Calculated properties

one Ca atom on free-standing pristine monolayer 1T-HfSe2 by r2SCAN+rVV10 (remark: not checked against measurements; may not be converged) → cross-layer diffusion barrier starting at the landing site 4.52 eV
lone chromium atom on a free-standing one-layer 1T-HfSe2 membrane with two Se vacancies, one in each face and as near each other as possible by rev-vdW-DF2 on r2SCAN+rVV10 geometries (remark: not checked against measurements; the empty opening is metastable; assumes that the spin changes freely) → cross-layer diffusion barrier starting at the landing site 0.93 eV